First-principles data

Calculations on diffusion of interstitial niobium in Ti3SiC2 (space group P63/mmc, #194) with DFT-r2SCAN (remark: not checked against measurements; a lower, disordered structure isn't counted) yield an in-plane migration barrier, (001) plane of 0.23 eV, a highest saddle-point energy along the Nb diffusion path relative to bulk Nb of 2.74 eV, a ΔE (true interstitial − most stable form, on a host atom's site) of 0.01 eV and a migration barrier for purely interstitial diffusion, without occupying a host lattice site of 0.89 eV.

Calculations on the band of the bend of OH bonded to Ga and In (the 2nd highest in wavenumber of 4 such; one mode per cell) at the reacting site before the step O-H* + MoO2Cl2 → O-MoO2Cl* + HCl on a-InGaZnO4 surface at a coverage of 6.9 OH/nm² (1.2 nm² cell) with DFT-PBEsol (remark: not checked against measurements; one small patch, and a learned potential made the glass; rough, from few k-points) yield a sum of the two in-plane components of the infrared intensity per cell of 140 km/mol.

With DD-r2SCAN, we obtain for the V_{O}–Ge_{Si} complex in alpha-quartz SiO2 (space group P3221, #154) (net spin 1 μB at charge +1 and 0 μB at charge 0, in a metastable form at charge +1) (remark: one charge is never the lowest (negative U); other motions may carry the capture; one vibration describes it poorly; such barriers missed their lab check, and real ones can be far lower) a Marcus barrier for conduction-band electron capture by the +1 charge state of 1.34 eV.

Calculations on the reaction 3 Cu(P(CH3)3)Cp(g) + 3/2 [Al(CH3)2Cl]2(g) → Cu3Al(s) + Al(CH3)2Cp(g) + AlCl3(g) + 2 CpH(g) + 3 P(CH3)3(g) + 2 C2H4(g) + H2(g) with rev-vdW-DF2 (remark: this method missed its lab check, putting depositions too far uphill) yield a ZPE-uncorrected reaction energy (electronic energies only) of 2.42 eV, a free energy of reaction, ΔG_r, at 200 °C and a partial pressure of 1 bar for each gas of -1.32 eV, a free energy of reaction, ΔG_r, at 300 °C and a partial pressure of 1 bar for each gas of -2.01 eV and a free energy of reaction, ΔG_r, at 400 °C and a partial pressure of 1 bar for each gas of -2.67 eV.

With r2SCAN ΔSCF on r2SCAN+rVV10 geometries, we obtain for an O atom (in C4H10AlO; bonded to C and Al) of the adsorbed product of the step Si-H* + AlMe2(OiPr) → Si-AlMe(OiPr)* + CH4 on Si0.5Ge0.5(100)-(2×1) slab whose dimer atoms each carry one H (coverage 0.82 per nm²) (remark: not checked against measurements; one random arrangement of the alloy; the product may have lower forms) an O 1s CLS vs. the central O of C–O–Al in gaseous Me2AlOiPr of -1.05 eV, an initial-state part of the O 1s shift (relative to O bonded to C and Al in gaseous AlMe2(OiPr)) of 0.46 eV and a final-state (screening) part of the O 1s shift (relative to O bonded to C and Al in gaseous AlMe2(OiPr)) of -1.51 eV.

Calculations on the F_{Se} defect in ZnSe (charge +1, F relaxed off the site) with DFT-HSE06 yield a distance r(F–Zn) to the 2 nearest Zn atoms adjacent to F or to its site before relaxation of 2.03 Å, a k_stretch(F–Zn) for the 2 nearest Zn neighbouring F or its starting site of 3.1 eV/Å², a F–Zn distance (3rd to 4th nearest Zn among the neighbors of F and of its initial site) of 3.41 Å and a longitudinal spring constant between fluorine and its 3rd through 4th nearest zinc atoms among the neighbors of its relaxed and initial positions of -0.5 eV/Å².

With DFT-r2SCAN, we obtain for an O atom (bonded to 1 Ga and 3 Zn; 3.93 Å from the defect) at interstitial H (charge -1; as H on metal; nearest metals Zn at 1.6 Å, Zn at 1.6 Å, Ga at 3.0 Å, Zn at 3.5 Å and Zn at 3.6 Å) in amorphous ternary oxide containing gallium and zinc in a mole ratio of 1 to 2 (remark: such values missed their lab check; a learned potential made the glass; usually not the lowest form at this charge; includes a lasting rearrangement of the glass) a ¹⁷O QCC (C_Q) of -1.68 MHz and an asymmetry parameter η of the electric field gradient tensor of 0.76.

Calculations on an ordered monolayer of the carboxylic acid C12H25NO2 (R-COOH → RCOO* + ½ H2, R = 11-aminoundecyl) on clean W(110) with r2SCAN+rVV10 on rev-vdW-DF2 geometries (remark: this kind of calculation missed its lab check; at one density or more, a carboxylate has bent over, and binds through its carbon too) yield a packing density with the lowest energy per molecule among 3.54, 4.04 and 4.72 of 3.54 molecules/nm².

With DFT-r2SCAN, we obtain for an O atom (neighbours Ga at 1.84 Å (which has 4 O), Zn at 1.97 Å (3 O), In at 2.08 Å (4 O); 2.7 Å from the defect) at an O vacancy holding one H (charge +1; as H on metal; the missing O was bonded to 2 In and 1 Zn; nearest metals In at 2.0 Å, Zn at 2.1 Å, In at 2.1 Å, Zn at 2.9 Å and Ga at 3.6 Å) in non-crystalline In–Ga–Zn oxide with [In]:[Ga]:[Zn] = 2:1:2 (remark: such values missed their lab check; a learned potential made the glass) a ¹⁷O QCC (C_Q) of 5.17 MHz and an asymmetry parameter η of the electric field gradient tensor of 0.66.

Calculations on the H_{i}–Na_{Sr} complex in tetragonal SrTiO3 (charge 0, atom: O with 1 H at 0.97 Å, 2 Ti at 2.11 Å and 3 Sr at 2.75 to 3.08 Å, 1.0 Å from the defect) with PBEsol ΔSCF on r2SCAN geometries (remark: such values missed their lab check) yield an O 1s binding energy shift with respect to the corresponding site in the pristine bulk of 2.04 eV and an O 1s core-level binding energy shift relative to the average over O sites in the perfect crystal of 2.03 eV.

With PBEsol on rescaled r2SCAN geometries, we obtain for a suspended (110)-oriented film, 1.21 nm in thickness, of Rh (space group Fm-3m, #225) (9 atomic layers, with 9.8 H atoms/nm² adsorbed in an ordered layer on the top face, 300 K, current along [001]) (remark: not checked against measurements; functionals differ widely on its moments) a width-normalized ballistic conductance at ΔE_F = -0.2 eV of 18.3 G₀/nm, a width-normalized ballistic conductance at ΔE_F = -0.1 eV of 19.0 G₀/nm, a width-normalized ballistic conductance at ΔE_F = +0.1 eV of 20.4 G₀/nm and a width-normalized ballistic conductance at ΔE_F = +0.2 eV of 23.6 G₀/nm.

Calculations on the reaction Al-N + NH3 → Al-NH2 + H-N of one molecule with one Al-N bond in amorphous Al3O3N (lowest found in a search over such bonds) with PBE0-D3(BJ) on r2SCAN+rVV10 geometries (remark: barely checked against measurements; a learned potential made the glass; probably about 0.2 eV too low, to judge by coupled cluster on molecules; the search is unsure in glasses with a metal; the molecule may have easier ways to react) yield a TS energy (relative to the isolated molecule and bare glass) of 0.95 eV.

Calculations on Cr dissolved in TiB2 (space group P6/mmm, #191) (rich limits set by the pure elements or spontaneous vacancies, ignoring other compounds) with DFT-r2SCAN (remark: not checked against measurements; may not be converged with the cell's size; this route is in doubt) yield an equilibrium E_a for interstitial diffusion from the ground-state site, Ti-rich of 7.51 eV and an equilibrium E_a for interstitial diffusion from the ground-state site, B-rich of 10.87 eV.

With PBE0-D3(BJ)//ωB97X-D3(BJ), we obtain for the abstraction B(CH3)3(g) + CF3(g) → B(CH2)(CH3)2(g) + CHF3(g) an enthalpy of reaction at 298 K of -35.5 kJ mol⁻¹.

Calculations on a surface N atom (bonded to H and Si, and to Si of the adsorbate; donating an H bond to N; level with the adsorbate-free surface's top heavy atom) beside the adsorbed product of the step N-Si(SiCl3)Cl2* + N2H4 → N-Si(SiCl3)Cl(NHNH2)* + HCl (earlier: Si2Cl6 binds at N-H and loses Cl as HCl; SiCl3 = trichlorosilyl) on β-Si3N4(0001) slab terminated by 6.0 NH2 and 6.0 NH per square nanometer of surface (coverage 0.67 per nm²) with r2SCAN on r2SCAN+rVV10 geometries (remark: the product may have lower forms) yield a ground-state Bader charge of N of -2.03 e and a Bader charge of N with the core hole (hole charge included) of -1.60 e.

With HSE06 on r2SCAN geometries, we obtain for an O atom (bonded to 2 In and 1 Zn at 1.97 to 2.08 Å) in amorphous ternary oxide containing indium and zinc in a mole ratio of 1 to 1 (defect-free, quenched sample 5) (remark: such values missed their lab check; a learned potential made the glass) a ¹⁷O QCC (C_Q) of 2.86 MHz.

With r2SCAN+rVV10 on rev-vdW-DF2 geometries, we obtain for an ordered monolayer of the phosphonic acid C10H6F17O3P (R-PO(OH)2 → RPO3H* + ½ H2, R = 1H,1H,2H,2H-perfluorodecyl) on bare Cu(110) (3.19 molecules per nm², 2 per cell) (remark: this kind of calculation missed its lab check; such changes were mostly too negative; a thicker slab binds a little more weakly) a work function shift ΔΦ on coating of 0.25 eV.

Calculations on the reaction Ir(EtCp)(cod)* → Ir(cod)* + (EtCp)* on Ir(211) precovered with 5.5 H per nm² (1.82 nm² cell, cod: 1,5-cyclooctadiene) with rev-vdW-DF2 (remark: the barrier may be far too high, as the path may not begin at the reactant's lowest pose; DFT didn't follow the whole path) yield an iridium-carbon distance in the activated complex (bond being broken) of 2.25 Å, an imaginary frequency of the transition state (magnitude, rigid slab) of 52 cm^-1, a net adsorbate charge at the transition state from Bader analysis of 0.32 e and a ZPE correction to E_a,fwd of -0.01 eV.

Calculations on the bond-breaking step N2O* → NO* + nitrogen adatom on molybdenum (110) with a preadsorbed C6H6 density of 1.7 nm⁻² (1.75 nm² cell) with r2SCAN+rVV10//rev-vdW-DF2 (remark: the same calculation in rev-vdW-DF2 missed its lab check on clean surfaces' barriers; an adsorbed state may be short-lived; it may split as it lands; the barrier may be too high, as the path starts above the reactants' lowest state; the layer rearranges into a higher form than its reference, and a lower one may exist; a lower path, on which other bonds change too, may exist) yield an activation energy from the adsorbed reactant of 0.85 eV.

Calculations on an O atom (bonded to 2 Ga; 3.95 Å from the defect) at an O vacancy (charge +2; the missing O was bonded to 3 Ga and 1 Zn; nearest metals Zn at 2.3 Å, Ga at 2.4 Å, Ga at 2.5 Å, Ga at 2.6 Å and Ga at 3.2 Å) in amorphous ternary oxide containing gallium and zinc in a mole ratio of 5 to 1 with DFT-r2SCAN (remark: such values missed their lab check; a learned potential made the glass; includes a lasting rearrangement of the glass; the sign means little, as η is near 1) yield a ¹⁷O QCC (C_Q) of 5.18 MHz and an asymmetry parameter η of the electric field gradient tensor of 0.95.

With r2SCAN ΔSCF on HSE06 geometries, we obtain for a Ga atom (bonded to 5 O at 1.84 to 2.11 Å; 3.0 Å from the defect's centre; at the interface) at an O vacancy with added N (charge +3; spin moment 2 μB; 1.1 Å into the amorphous In3GaZn2O8 from the interface) in a stack of amorphous Al2O3 film on amorphous In3GaZn2O8 (remark: atoms' shifts narrowly missed their lab check; one small model of the interface; the mean of any spin-split line; includes a wider rearrangement of the stack; atoms move off their sites) a Ga 2p BE shift (reference: mean peak position inside the amorphous In3GaZn2O8, defect absent) of 1.16 eV.

Calculations on an O atom (bonded to 1 In, 1 Ga and 2 Zn; 2.90 Å from the defect) at an O vacancy holding one H (charge -1; as H on metal; the missing O was bonded to 1 In and 2 Zn; nearest metals Zn at 1.8 Å, In at 1.9 Å, Zn at 1.9 Å, In at 3.1 Å and Ga at 3.5 Å) in amorphous In-Ga-Zn oxide (In:Ga:Zn = 3:1:2) with DFT-r2SCAN (remark: such values missed their lab check; a learned potential made the glass; it may ionize in a larger cell; metals trap two of the electrons, and in HSE06 such forms are almost never as stable as charge +1; the sign means little, as η is near 1) yield a ¹⁷O QCC (C_Q) of -2.39 MHz and an asymmetry parameter η of the electric field gradient tensor of 0.93.

Calculations on splitting of chemisorbed SiHBr into adsorbed SiBr and a hydrogen adatom on Si-terminated Mo5Si3(110) with rev-vdW-DF2 yield a silicon-hydrogen distance in the activated complex (bond being broken) of 1.86 Å, an imaginary frequency of the transition state (magnitude, rigid slab) of 164 cm^-1, a net adsorbate charge at the transition state from Bader analysis of -0.28 e and a ZPE correction to E_a,fwd of -0.05 eV.

Calculations on the band of the Mo-O stretch of O bonded to two Co and Mo (one mode per cell) at the reacting site after the step MoO2Cl2 → MoOCl2* + O* on clean Co(0001) (0.8 nm² cell) with r2SCAN+rVV10 (remark: not checked against measurements; the product may have lower forms) yield an IR intensity per cell with the field normal to the surface of 0.1 km/mol.